Simulation summary

formula	case	method	remark	result
oxygen vacancy with incorporated hydrogen near the interface of amorphous SiO2 on amorphous InGaZnO4, model 2	1.7 Å into the a-SiO2 from interface 1	DFT (r2SCAN)	one site in one model; one charge is only metastable; the passivant doesn't stay bonded at the defect; a nearby site is lower; a lower state of another sort isn't counted; includes a wider rearrangement of the stack; its depth differs with its charge; the same calculation in HSE06 missed its lab check	transition level above valence band of amorphous InGaZnO4 (+1/-1) 1.59 eV
oxygen vacancy (V_O) close to the interface between amorphous Al2O3 and amorphous InGaZnO4	a-InGaZnO4 side, 0.2 Å from interface 1, local coordination 1 Al + 1 Ga + 1 Zn	HISS	one site in one model; a metastable level in HSE06; the glass itself may hold the carrier; the same calculation in HSE06 missed its lab check	transition level above valence band of amorphous InGaZnO4 (+1/0) 2.70 eV